{"formula": "Y2Rh3Au", "sg": "R-3m", "case": "neutral Y antisite on the Au site, 24-atom supercell, elemental reference states", "xc": "HSE06 hybrid DFT", "remark": "doubtful: it includes the strain energy of another functional's geometry", "defect formation enthalpy ΔH_f [eV]": 0.66}
{"formula": "RuCoGaGe", "sg": "F-43m", "case": "(110) surface, 6.2 Å film", "xc": "AM05", "work function [eV]": 4.60}
{"formula": "V2Co", "sg": "I4/mcm", "xc": "r2SCAN meta-GGA", "a [Å]": 5.629, "c lattice constant [Å]": 4.701, "density [g/cm³]": 7.171, "average nearest-neighbor distance ⟨d_NN⟩ [Å]": 2.402, "mean interatomic distance between vanadium and its 15 nearest neighbouring atoms [Å]": 2.769}
{"formula": "scheelite lithium yttrium fluoride", "lab value": "band gap = 10.48 eV", "xc": "DFT-LDA", "theoretical E_g (direct) [eV]": 7.765}